{"compound": "TaPt₂(001) slab", "space_group": "Pnma", "system": "4.3 Å film", "method": "mBEEF", "remark": "doubtful: it includes the strain energy of another functional's geometry", "specific surface energy [J m-2]": 2.0}
{"compound": "Ta₂Ru₅Co", "space_group": "P4/mmm", "system": "neutral Ta monovacancy (V_Ta) (next to 4 Co and 8 Ru), 32-atom cell, from the pure elements", "method": "PBEsol", "E_f [eV]": 4.8}